Simulation summary

formula, symmetry, case, functional, remark, result
Li16Ni4SiO32P7, P1, -, r²SCAN+U, the magnetic order is undecided, magnetic moment 0.15 μB per atom
SiTe2 (silicon ditelluride), I-42d, -, DFT (r2SCAN), -, shear modulus 2 GPa; Young's modulus 5 GPa
Al3CuO6, C2, (10-1) surface, r²SCAN+U, -, ionization energy 6.42 eV
MgKBO3, P213, -, DFT (r2SCAN), -, formation energy -2.64 eV per atom